First-principles data

| Compound | Symmetry | System | Functional | Remark | Result |
|---|---|---|---|---|---|
| ilmenite-type zinc metatitanate | - | substitutional Ni impurity at the Zn site (Ni_Zn), 12.5% Ni | PBEsol+U | - | net spin moment of the cell 2 μB; largest spin moment on one atom 1.709 μB |
| orthorhombic CsH₂I | No. 59 | substitutional S impurity at the I site (S_I), 1 in 8 | PBEsol | - | net spin moment of the cell 1 μB; largest spin moment on one atom 0.426 μB |
| tetragonal NaMgAsO₄ | No. 82 | substitutional Mo impurity at the As site (Mo_As), 1 in 5 | Hartree-Fock | - | net spin moment of the cell 1 μB |
| tetragonal Ba₃Tb₂O₅Cl₂ | No. 139 | substitutional Lu impurity at the Tb site (Lu_Tb), 1 in 4 | HISS | - | net spin moment of the cell 18 μB; largest spin moment on one atom 5.853 μB |
| cryolite-type trisodium hexafluoroferrate | - | substitutional Mn impurity at the Fe site (Mn_Fe), 1 in 4 | TM | - | net spin moment of the cell 19 μB; largest spin moment on one atom 4.188 μB |
| rhombohedral Pb₂AlTaO₆ | No. 148 | substitutional Si impurity at the Al site (Si_Al), 1 in 4 | GAM | doubtful: the moment doesn't fit the electron count, so bands are partly filled on this k-mesh | net spin moment of the cell 0.777 μB; largest spin moment on one atom 0.157 μB |
| cubic Mn₂CoAl | No. 216 | substitutional Si impurity at the Al site (Si_Al), 1 in 8 | r2SCAN | - | net spin moment of the cell 65 μB; largest spin moment on one atom 3.702 μB |
| triclinic Hg₃As₂Cl₂ | No. 2 | neutral Cl vacancy (V_Cl), 35-atom cell | rVV10 | doubtful: the moment doesn't fit the electron count, so bands are partly filled on this k-mesh | net spin moment of the cell 0.500 μB; largest spin moment on one atom 0.168 μB |
| Ta2O5 | Cmmm | C substituting for O (site 1 of 3), 1 in 20 | vdW-DF-cx | - | net spin moment of the cell 2 μB; largest spin moment on one atom 1.395 μB |
| antiperovskite Fe₃NiN | - | substitutional Co impurity at the Ni site (Co_Ni), 1 in 8 | sX-LDA | doubtful: the cells may be in different spin or electronic states, so their differences needn't come from the stated change | net spin moment of the cell 90.73 μB; largest spin moment on one atom 3.590 μB |
| ZnWO4 | P2/c | Sn substituting for W, 1 in 4 | r2SCAN | - | net spin moment of the cell 2 μB; largest spin moment on one atom 0.727 μB |
| trigonal NaAcFeH₆ | No. 156 | neutral H vacancy (V_H) (site 2 of 2), 27-atom cell | HLE17 | - | net spin moment of the cell 2.996 μB; largest spin moment on one atom 2.384 μB |
| cubic Mg₃HgSe₄ | No. 215 | substitutional Tl impurity at the Hg site (Tl_Hg), 1 in 4 | r2SCAN | - | net spin moment of the cell 0.926 μB; largest spin moment on one atom 0.185 μB |
| tetragonal CdInAlSe₄ | No. 82 | substitutional Cl impurity at the Se site (Cl_Se), 1 in 20 | PBEsol | doubtful | net spin moment of the cell 0.250 μB; largest spin moment on one atom 0.060 μB |
| ScIn2CrO6 | R3 | Sn substituting for In (site 2 of 2), 1 in 8 | r2SCAN | doubtful | net spin moment of the cell 11.07 μB |
| Mg4P6N12S | I-43m | Ag substituting for Mg, 12.5% Ag | r2SCAN | - | net spin moment of the cell 1 μB; largest spin moment on one atom 0.285 μB |
| hexagonal La₃AgSiSe₇ | No. 173 | substitutional Sb impurity at the Se site (Sb_Se) (site 1 of 3), 1 in 28 | r2SCAN+D3(BJ)-ATM | - | net spin moment of the cell 1 μB; largest spin moment on one atom 0.235 μB |
| columbite titanium(IV) oxide | - | substitutional Cu impurity at the Ti site (Cu_Ti), 25% Cu | PBEsol | - | net spin moment of the cell 0.936 μB; largest spin moment on one atom 0.408 μB |
| cubic Cs₃TeO₄F | No. 215 | substitutional As impurity at the O site (As_O), 1 in 16 | PBEsol | - | net spin moment of the cell 1 μB; largest spin moment on one atom 0.274 μB |
| tetragonal Cd₇S₅Se₂ | No. 119 | neutral Cd vacancy (V_Cd) (site 1 of 4), 28-atom cell | LDA | doubtful: the moment doesn't fit the electron count, so bands are partly filled on this k-mesh | net spin moment of the cell 0.622 μB; largest spin moment on one atom 0.251 μB |
| trigonal Ba₂H₃I | No. 164 | neutral F interstitial (Fᵢ), 24-atom cell | r2SCAN+D3(BJ) | - | net spin moment of the cell 1 μB; largest spin moment on one atom 0.320 μB |
| triclinic Zn₁₃Fe₂S₆Se₉ | No. 1 | close pair | TASK | - | net spin moment of the cell 8 μB; largest spin moment on one atom 3.600 μB |
| monoclinic SrV₂O₅ | No. 11 | neutral vanadium vacancy (Vac_V), 32-atom cell | r2SCAN | doubtful: the run may have ended in a false, metastable or unconverged electronic or spin state | net spin moment of the cell 3 μB; largest spin moment on one atom 0.733 μB |
| HfTi3O8 | Cm | neutral O vacancy (site 1 of 8), 36-atom cell | r2SCAN | doubtful: the moment doesn't fit the electron count, so bands are partly filled on this k-mesh | net spin moment of the cell 0.739 μB; largest spin moment on one atom 0.199 μB |